ordered MoS0.75SeTe0.25 [Cm] (+1.6% uniaxial strain along [010]) was studied in PBE+D3(BJ), where its harmonic average of the effective mass of holes over crystal directions equals 0.924 mₑ, its E_strain equals 2.561 meV atom⁻¹ and its uniaxial normal stress (compression negative) equals 2.720 GPa.
niobium pentoxide [Pbam] (+1% uniaxial strain along [010]) was studied in WC (remark: doubtful), where its harmonic average of the effective mass of holes over crystal directions equals 3.810 mₑ.
Within RPBE, a 2D form of ordered GeTe0.5Se0.5 is found to have a harmonic average of the effective mass of holes over crystal directions of 0.197 mₑ.
Within DFT (PBEsol), Zn2HfSnO6 [R3] (-2.4% biaxial strain in the (11-20) plane) (remark: doubtful) is found to have a harmonic average of the effective mass of holes over crystal directions of 4.347 mₑ.
Sc4InN5 [R-3m] (+3% biaxial strain in the (0001) plane) was studied in DFT (r2SCAN), where its harmonic average of the effective mass of holes over crystal directions equals 0.629 mₑ and its mean in-plane stress σ∥ (positive = tensile) equals 12.87 GPa.
zirconium tetrachloride [P2/c] (-2% uniaxial strain along [100]) was studied in optB88-vdW (remark: doubtful), where its harmonic average of the effective mass of holes over crystal directions equals 1.545 mₑ.
magnesium hafnate [I4/mcm] was studied in DFT (r2SCAN) (remark: doubtful), where its harmonic average of the effective mass of holes over crystal directions equals 0.935 mₑ.
Ga6PAs5 [P3m1] (-1.2% biaxial strain in the (10-10) plane) was studied in DFT (r2SCAN), where its harmonic average of the effective mass of holes over crystal directions equals 0.177 mₑ, its E_strain equals 3.738 meV atom⁻¹ and its mean in-plane stress σ∥ (positive = tensile) equals -2.105 GPa.
Within DFT (PBEsol), Mg2Zn2S3Se [P3m1] (+2.4% biaxial strain in the (10-10) plane, other dimensions held) is found to have a harmonic average of the effective mass of holes over crystal directions of 0.567 mₑ, an E_strain of 9.568 meV atom⁻¹ and a mean in-plane stress σ∥ (positive = tensile) of 3.140 GPa.
Within vdW-DF-C09, ordered Sn0.5Ge0.5N [Ima2] (-0.75% biaxial strain in the (001) plane) is found to have a harmonic average of the effective mass of holes over crystal directions of 0.537 mₑ, an E_strain of 1.164 meV atom⁻¹ and a mean in-plane stress σ∥ (positive = tensile) of -1.803 GPa.
ordered Zn0.5Cd0.5Se [P3m1] was studied in DFT (r2SCAN), where its harmonic average of the effective mass of holes over crystal directions equals 0.315 mₑ.
Within DFT (PBE), HfZrS2Se2 [Cm] (+0.75% uniaxial strain along [001]) is found to have a harmonic average of the effective mass of holes over crystal directions of 0.301 mₑ.
Pb4SnSeTe4 [Imm2] (+1.2% uniaxial strain along [001]) was studied in DFT (PBE), where its harmonic average of the effective mass of holes over crystal directions equals 0.118 mₑ, its E_strain equals 0.435 meV atom⁻¹ and its uniaxial normal stress (compression negative) equals 0.347 GPa.
Within optB88-vdW, Mg2CdWSe6 [Imm2] (remark: doubtful: the gap is so narrow that the bands may be inverted) is found to have a harmonic average of the effective mass of holes over crystal directions of 0.430 mₑ.
Cs2RbInF6 [Fm-3m] (-3% uniaxial strain along [111]) was studied in DFT (PBEsol) (remark: doubtful), where its harmonic average of the effective mass of holes over crystal directions equals 1.793 mₑ.
Within DFT (PBEsol), orthorhombic perovskite barium titanate (+3% uniaxial strain along [010]) is found to have a harmonic average of the effective mass of holes over crystal directions of 1.237 mₑ, an E_strain of 6.680 meV atom⁻¹ and a uniaxial normal stress (compression negative) of 5.523 GPa.
rock-salt silver chloride [Fm-3m] was studied in rSCAN, where its harmonic average of the effective mass of holes over crystal directions equals 0.665 mₑ.
Within PBE+D3, Na6CdI8 [Fm-3m] (remark: doubtful) is found to have a harmonic average of the effective mass of holes over crystal directions of 1.917 mₑ.
Within DFT (PBE), HfSiC2 [P3m1] is found to have a harmonic average of the effective mass of holes over crystal directions of 1.078 mₑ.
Within PBE+D3(BJ), HgZnSiSe2S2 [P-4] is found to have a harmonic average of the effective mass of holes over crystal directions of 0.583 mₑ.
Within DFT (PBE), Ba2PbSn3O9 [P4/mmm] (+3% uniaxial strain along [100], other dimensions held) (remark: doubtful) is found to have a harmonic average of the effective mass of holes over crystal directions of 1.172 mₑ.
Within PW91, TaSbO5 [Amm2] is found to have a harmonic average of the effective mass of holes over crystal directions of 2.001 mₑ.
Within r2SCAN+rVV10, Al3B5N8 [Amm2] (at 4 GPa) (remark: doubtful) is found to have a harmonic average of the effective mass of holes over crystal directions of 1.074 mₑ.
calcium fluoride [Pnma] (-3% uniaxial strain along [010]) was studied in DFT (r2SCAN) (remark: doubtful), where its harmonic average of the effective mass of holes over crystal directions equals 2.397 mₑ.
Within DFT (r2SCAN), chalcopyrite ZnGeP2 [I-42d] is found to have a harmonic average of the effective mass of holes over crystal directions of 0.210 mₑ. When it is measured, the hole mass is 0.5 m_e (chalcopyrite).
Ga2PAs [P3m1] (+3% biaxial strain in the (0001) plane) was studied in DFT (r2SCAN), where its harmonic average of the effective mass of holes over crystal directions equals 0.179 mₑ, its E_strain equals 20.81 meV atom⁻¹ and its mean in-plane stress σ∥ (positive = tensile) equals 5.013 GPa.
Within DFT (PBE), Cu2ScGaO4 [P-3m1] (remark: doubtful) is found to have a harmonic average of the effective mass of holes over crystal directions of 1.338 mₑ.
ordered GaTe0.75Se0.25 [P3m1] (+1.5% biaxial strain in the (0001) plane) was studied in PBE+D3(BJ) (remark: doubtful: the gap is so narrow that the bands may be inverted), where its harmonic average of the effective mass of holes over crystal directions equals 0.165 mₑ.
ZrSn3S4Se4 [P3m1] (+2.4% biaxial strain in the (0001) plane) was studied in optB86b-vdW, where its harmonic average of the effective mass of holes over crystal directions equals 0.279 mₑ.
LiInPI [R3m] was studied in DFT (LDA) (remark: doubtful), where its harmonic average of the effective mass of holes over crystal directions equals 0.373 mₑ.
Within PBE+D3(BJ), ordered MoS0.75Se0.75Te0.5 [P3m1] (remark: doubtful: the gap is so narrow that the bands may be inverted) is found to have a harmonic average of the effective mass of holes over crystal directions of 0.965 mₑ.
half-Heusler HfNiSi (+3% biaxial strain in the (001) plane, other dimensions held) was studied in DFT (LDA), where its harmonic average of the effective mass of holes over crystal directions equals 0.594 mₑ.